First-principles data

crystal  symmetry  case  theory  remark  on-site IFC of Nb (softest axis) [eV/Å²]  on-site IFC of Nb (intermediate axis) [eV/Å²]  maximum principal value of the onsite force-constant tensor Φii of the niobium atom [eV/Å²]
zinc-blende GaAs  F-43m  Nb on Ga's site, charge +1, 1 unpaired electron  r²SCAN  sensitive to a small gap between the defect's levels  13.7  13.7  15.4